First-principles data

r2SCAN gives an O atom (neighbours Ga at 1.86 Å (which has 3 O), Zn at 1.92 Å (4 O), Ga at 1.94 Å (5 O); 4.65 Å from the defect) at an O vacancy holding one H (charge 0; as H on metal; the missing O was bonded to 3 Ga; nearest metals Ga at 2.2 Å, Ga at 2.3 Å, Ga at 2.4 Å, Ga at 2.7 Å and Zn at 3.0 Å) in amorphous GaZnO_x (Ga/Zn = 2/1) (remark: not checked against measurements; a learned potential made the glass; this form is never the stable one in HSE06) a Fermi contact coupling A_iso of ¹⁷O of -74.0 MHz, a ¹⁷O hyperfine coupling Axx (smallest-magnitude principal value) of -56.0 MHz, a ¹⁷O HFC tensor principal value of intermediate magnitude of -56.0 MHz and a principal value of A(¹⁷O) with the largest magnitude of -111 MHz.
HSE06 at r²SCAN's lattice predicts that oxygen in an interstitial position (O_{i}) in GaAs (Td configuration in charge state -2) has a ⟨d(O–Ga)⟩ (defect O, 4 neighbors, 64-site cell, 1 k-point) of 2.064 Å.
harmonic transition-state theory on RPBE//rev-vdW-DF2 gives the reaction Ti(cyclo[CCHCHCHCH])(Cp)* → Ti(Cp)* + cyclo[CCHCHCHCH]* on Si/Ti-terminated C54-TiSi2(131) (axes a < b < c) (remark: an adsorbate's ring lies on the surface, and has nearly left its metal; the saddle has no imaginary mode on a rigid slab) a log10(k1/s⁻¹), forward step, T = 200 °C of 7.7, a log10(k1/s⁻¹), forward step, T = 300 °C of 8.6 and a log10(k1/s⁻¹), forward step, T = 400 °C of 9.2.
HSE06 predicts that a C dangling bond (backed by three Si) with added OH near the interface of Al2O3 on 4H-SiC(0001) (1.0 Å deep in 4H-SiC, interface 2, C-face (000-1) 4H-SiC/Al2O3) (remark: one site in one model; a metastable level; a lower structure may be missing; includes a wider rearrangement of the stack; involves a charge that breaks a bond of the interface's own; its depth differs with its charge; this method missed its lab check) has an ε(0/-1) − E_VBM, 4H-SiC of 1.69 eV.
r²SCAN molecular dynamics predicts that the recoil ejection of HfCl4 from the surface of surface of amorphous HfO2, initially bare, with 7.5 HCl per nm² added (4.046 eV outward recoil normal to the surface applied to all of HfCl4 including shared ligands, one trajectory, 2 Hf-Cl and 2 Cl-Hf bonds to the surface, Hf 2.09 Å below the highest atom, A = 1.19 nm², T = 0 K) (remark: may be off, as the trajectory didn't conserve energy well; a learned potential made the glass) has a sphere-integrated magnetic moment on the HfCl4 fragment after 514.3 fs of 0.00 μB, a sphere-integrated magnetic moment on the HfCl4 fragment after 625.3 fs of 0.00 μB and a sphere-integrated magnetic moment on the HfCl4 fragment after 737.8 fs of 0.00 μB.
CCSD(T)//ωB97X-D3(BJ) gives the gas-phase ion-pair formation e⁻ + GeH3(NEt2) → GeH2(NEt2)⁺ + H⁻ + e⁻ (remark: not checked against measurements) a thermochemical onset at 0 K of 8.89 eV.
r²SCAN+rVV10 predicts that the Si2H6/InP(110) adsorption system with a bare substrate (0.68 intact molecules per nm²) has a surface distortion energy of 0.02 eV, a distortion energy of the adsorbate, E_dist,ads of 0.06 eV, an interaction energy of the strained adsorbate and surface in the distortion/interaction analysis of -0.71 eV and a nonlocal correlation contribution to the adsorption energy (dispersion) of -0.27 eV.
r2SCAN predicts that an Al vacancy at the perfect screw dislocation in the basal plane of AlN [P6_3mc] (Burgers vector 1/3⟨11-20⟩, line along ⟨11-20⟩, core structure: shuffle set, in the middle of a six-membered ring, one defect per 12.4 Å of line) (remark: this method missed its lab check in Si; the core shifts or is rebuilt, so it depends on the defects' spacing) has a defect–dislocation interaction energy at EF = Eg/2 above the VBM, attraction counted as positive, charge -1 at the core and -3 in bulk of 2.48 eV, a defect–dislocation binding energy for q = +1, positive for attraction of 3.40 eV, a defect–dislocation binding energy for q = 0, positive for attraction of 3.09 eV, a defect–dislocation binding energy for q = -1, positive for attraction of 3.16 eV, a defect–dislocation binding energy for q = -2, positive for attraction of 2.42 eV and a defect–dislocation binding energy for q = -3, positive for attraction of 2.23 eV.
r²SCAN+rVV10 gives the reaction CH3* + H* → CH4(g) (recombinative desorption) at two neighbouring top atoms (N-CH3 and N-H) on H/InN(000-1), with the reaction site excluded from the H coverage (H-covered to 0.75 monolayer, 1.30 nm² periodic surface cell) (remark: not checked against measurements; its electronic state is in doubt) an energy of reaction to the adsorbed products (desorption not included) of 3.41 eV and an energy needed to release the adsorbed product into the gas phase of 0.13 eV.
rev-vdW-DF2//r²SCAN+rVV10 gives the reaction BCl3(g) + H* → BCl2* + HCl(g) (exchange with a surface group; the two bonds swap partners) at a surface Sn atom next to Ge on H-passivated Ge(001)-(2×1) (2.56 nm² simulation cell) (remark: not checked against measurements) an adsorption energy before reaction (negative if bound) of -0.39 eV, a reaction energy from separated reactants to separated products of 0.55 eV, a ΔE_rxn from the separated reactants to the adsorbed products, prior to desorption of 0.36 eV and an energy needed to release the adsorbed product into the gas phase of 0.19 eV.
harmonic transition-state theory on RPBE//rev-vdW-DF2 gives the elementary step Si2H6(ads) + Cl(ads) → SiH3SiH2(ads) + HCl(ads) on NiSi(010) (Ni/Si termination, axes b < a < c) (remark: the barrier may be far too high, as the path may not begin at the reactant's lowest pose) a log10 kb (s⁻¹ per site, unit coverages) at 300 °C of 8.8.
B3LYP-D4/C-PCM gives Ge–Si oxidation by HO2⁻(aq) in SiGe modeled as the Ge(OH)3-SiH3 cluster (3 more waters included explicitly, 1 mol dm⁻³ etchant, oxidation proceeds stepwise) (remark: this method missed its lab check; ωB97M-V's barriers for Ge and SiGe are far above those from measured etch rates) a Gibbs free energy increase at 25 °C between the two points that define the ωB97M-V barrier of 78.4 kJ mol⁻¹.